Simulation summary

formula; case; functional; remark; permittivity between fields of ±1 MV/cm (along a); polarization induced by 1 MV/cm (along a) [μC/cm²]; energy density stored at 1 MV/cm (along a) [J/cm³]
perovskite (BaZrO₃)_8 cell with 1 O missing and Er occupying 2 of the Zr positions; lowest-energy supercell configuration found, free of stress, orthorhombic Pmm2, pseudocubic cell edges a ≤ b ≤ c, single domain at 0 K, clamped cell; DFT-PBEsol; "not checked against measurements; the cell is polar, so this may be a frozen ferroelectric's response"; 50.2; 4.36; 2.17